Calculated properties

With rev-vdW-DF2, we obtain for cyclo[C(CHCH2)CHCHCHCH]* + * → cyclo[C(CHCH)CHCHCHCH]* + H* on CoAl(110) (Al/Co-terminated) (remark: not checked against measurements) a reaction energy relative to isolated adsorbed species, without coadsorbate interactions of -0.23 eV.

With HSE06-D3(BJ)//r2SCAN+rVV10, we obtain for the reaction O-H* + Si(nPr)(OMe)3 → O-Si(nPr)(OMe)2* + MeOH (Si(nPr)(OMe)3 = trimethoxy(propyl)silane) on amorphous HfO2 surface bearing 6.7 OH groups per nm² (in-plane cell area 1.19 nm²) (remark: not checked against measurements; one patch of a glass that a learned potential made; other bonds change too) an adsorbed-product state energy with respect to the isolated reactants of -1.73 eV, an overall energy change of reaction from isolated reactants to isolated products of -0.94 eV and a byproduct desorption energy, E_des of 0.79 eV.

Calculations on the reaction Al (adatom) + Ga (top layer) → Al (top layer) + Ga (adatom) (an adatom's exchange into the top layer) on unpassivated clean GaSb(110) surface (in-plane supercell area 1.58 nm²) with HSE06-D3(BJ)//r2SCAN+rVV10 (remark: not checked against measurements) yield a reaction energy of -0.38 eV.

Calculations on the reaction cyclo[CH(CH2CH3)CH2CH2CH2CH2]* → cyclo[C(CH2CH3)CH2CH2CH2CH2]* + H* on Al-terminated RuAl(100) with RPBE//rev-vdW-DF2 (remark: not checked against measurements) yield a reaction energy relative to isolated adsorbed species, without coadsorbate interactions of 0.47 eV.

Calculations on CHC* dissociation into CH* and C* on Mo(110) with optB88-vdW//rev-vdW-DF2 (remark: not checked against measurements) yield a reaction energy relative to isolated adsorbed species, without coadsorbate interactions of 0.02 eV.

With RPBE//rev-vdW-DF2, we obtain for NH2(ads) → NH(ads) + H(ads) on Si-terminated RhSi(011) (MnP type, axes b < a < c) (remark: not checked against measurements) a reaction energy relative to isolated adsorbed species, without coadsorbate interactions of 1.38 eV.

With optB88-vdW//r2SCAN+rVV10, we obtain for the reaction WCl5 → WCl4* + Cl* at a full inhibitor layer of acetylacetone (enol) (bound by Hacac → C5H7O2* + ½ H2; 2.7 per nm²) on bare W(110) surface (in-plane cell area 1.48 nm²) (remark: not checked against measurements) an adsorbed-product state energy with respect to the isolated reactants of -0.14 eV.

Calculations on the reaction Co(CO)* → Co* + CO* on Co/Si-terminated CoSi(100) precovered with 9.4 SiCl per nm² (slab cell with a surface area of 1.17 nm²) with rev-vdW-DF2 (remark: this method puts whole depositions too far uphill; the layer rearranges into a higher form than its reference, and a lower one may exist) yield a reaction energy relative to isolated adsorbed species, without coadsorbate interactions of 0.20 eV.

With RPBE//rev-vdW-DF2, we obtain for the reaction CH3CH(CH)CH3(a) → CH3CH(C)CH3(a) + H(a) on Al-terminated γ-TiAl(110) (remark: not checked against measurements) a reaction energy relative to isolated adsorbed species, without coadsorbate interactions of -0.31 eV.

With r2SCAN+rVV10, we obtain for the reaction O-H* + O-AlEt2* → (O)2AlEt* + C2H6 (later ligand exchange; following O-H* + AlEt3 → O-AlEt2* + C2H6; the grafted Al is bonded to one O and one OH of the surface) on hydroxylated alpha-Al2O3 (0001) surface with 15.3 bridging OH groups per square nanometre (in-plane supercell area 1.37 nm²) (remark: not checked against measurements) an overall reaction energy, products separated of -1.01 eV, an energy of reaction to the adsorbed products (desorption not included) of -1.29 eV and an E_des (product) of 0.28 eV.

Calculations on release of N,N'-dimethylacetamidinate from adsorbed Al(Me-amd)(CH3) as Me-amd*, leaving Al(CH3)*, on Al/Sc-terminated Al3Sc(111) (Me-amd: N,N'-dimethylacetamidinate) with optB88-vdW//rev-vdW-DF2 (remark: this method puts whole depositions too far uphill) yield a reaction energy relative to isolated adsorbed species, without coadsorbate interactions of 0.00 eV.

With optB88-vdW//r2SCAN+rVV10, we obtain for the reaction O-H* + HfCl4 → O-HfCl3* + HCl at a full inhibitor layer of trimethoxy(propyl)silane (bound by Si(nPr)(OMe)3 + H* → SiC5H13O2* + CH4O; 2.0 per nm²), less one molecule per cell, on amorphous TiO2 surface bearing 4.1 OH groups per nm² (in-plane cell area 1.46 nm²) (remark: not checked against measurements; one patch of a glass that a learned potential made) an adsorbed-product state energy with respect to the isolated reactants of -1.24 eV and an overall energy change of reaction from isolated reactants to isolated products of -0.68 eV.

Calculations on NH2NH* dissociation to NH2N* + H* at the (10-15) surface of ruthenium with r2SCAN+rVV10//rev-vdW-DF2 (remark: not checked against measurements) yield a reaction energy relative to isolated adsorbed species, without coadsorbate interactions of -0.21 eV.

Calculations on the surface step AlH2(N(CH3)3)* → AlH2* + N(CH3)3* on the Al/Ni-terminated NiAl(110) surface with r2SCAN+rVV10//rev-vdW-DF2 (remark: this method puts whole depositions too far uphill) yield a reaction energy relative to isolated adsorbed species, without coadsorbate interactions of 0.17 eV.

Calculations on the reaction Ni(tmeda)* → Ni* + tmeda* on Ni/Si-terminated NiSi(111) (tmeda: tetramethylethylenediamine) with RPBE//rev-vdW-DF2 (remark: this method puts whole depositions too far uphill) yield a reaction energy relative to isolated adsorbed species, without coadsorbate interactions of 0.50 eV.

Calculations on the reaction N-H* + HfI4 → N-HfI3* + HI on beta-Si3N4 (0001) with 6.0 OH and 6.0 NH groups per nm² (in-plane cell area 1.50 nm²) with rev-vdW-DF2//r2SCAN+rVV10 (remark: not checked against measurements; other bonds change too; the slab has a lower form) yield an adsorbed-product state energy with respect to the isolated reactants of 0.16 eV, an overall energy change of reaction from isolated reactants to isolated products of 0.50 eV and a byproduct desorption energy, E_des of 0.34 eV.

Calculations on the fragmentation of Ta(CH3C(CH2)CH3)Br4 into TaBr4 and CH3C(CH2)CH3 (all adsorbed) on the aluminum-terminated (110) facet of Al3Ta with rev-vdW-DF2 (remark: this method puts whole depositions too far uphill) yield a reaction energy relative to isolated adsorbed species, without coadsorbate interactions of -0.98 eV.

With r2SCAN+rVV10//rev-vdW-DF2, we obtain for the surface reaction hfac(ads) + N2H4(ads) → Hhfac(ads) + NH2NH(ads) on Rh(211) (Hhfac: hexafluoroacetylacetone (enol), hfac: hexafluoroacetylacetonate) (remark: not checked against measurements; the slab's lower magnetic state isn't used) a reaction energy relative to isolated adsorbed species, without coadsorbate interactions of -0.20 eV.

With rev-vdW-DF2//r2SCAN+rVV10, we obtain for the etch step Br2(g) → Br (on 1 O and 2 Sr) + Br (on 2 Sr) (Br2 breaking its Br-Br bond) on clean SrO-terminated (001) surface of tetragonal SrTiO3 (1.21 nm² slab cell) (remark: not checked against measurements) an E(product) − E(separated reactants) of -1.65 eV.

Calculations on the etch step *ReF3 + *F → ReF4(g) (the Re is an adatom, and takes F from the terrace) on F-covered Re(0001) (1.0 F atoms per nm² on the terrace) (1.05 nm² slab cell) with rev-vdW-DF2//r2SCAN+rVV10 (remark: not checked against measurements) yield a ΔE_rxn before desorption of the products of 0.48 eV and a reaction energy to the most stable adsorbed product state found of 0.37 eV.

Calculations on the dissociation of Ta(CH3)3Cl2* into Ta(CH3)3Cl* and Cl* on N-terminated ε-TaN(10-11) with r2SCAN+rVV10//rev-vdW-DF2 (remark: this method puts whole depositions too far uphill) yield a reaction energy relative to isolated adsorbed species, without coadsorbate interactions of -1.46 eV.

With RPBE//r2SCAN+rVV10, we obtain for the reaction SiH2* → SiH* + H* (decomposition of an adsorbed fragment; the group's H moves to a surface Ge atom that is bonded to its site) bridging neighbouring atoms of two dimers in one row (Ge and Sn) on otherwise clean Ge(001)-(2×1) surface (in-plane supercell area 2.56 nm²) (remark: not checked against measurements; the initial surface has a lower form; the surface rearranged as it relaxed) a reaction energy to the product, at the best site found of -0.03 eV.

Calculations on the elementary step CHNH2* → NH2* + CH* over the Si termination of C49-TiSi2(021) indexed with a < c < b with RPBE//rev-vdW-DF2 (remark: not checked against measurements) yield a reaction energy relative to isolated adsorbed species, without coadsorbate interactions of -1.57 eV.

With ωB97M-V//r2SCAN+rVV10, we obtain for the reaction N-H* + SiCl4 → N-SiCl3* + HCl on a-Si2N2O with NH2, OH and NH surface densities of 1.7, 3.4 and 3.4 nm⁻² (in-plane cell area 1.18 nm²) (remark: not checked against measurements; its edge-sharing tetrahedra may be unusually reactive; one patch of a glass that a learned potential made; the slab has a lower form) an overall energy change of reaction from isolated reactants to isolated products of -0.20 eV.